DFT results

With r2SCAN, we obtain for monoclinic Sc8Te7S5 (C2, no. 5) a mean Te-site bond distance (CN = 4) of 2.899 Å.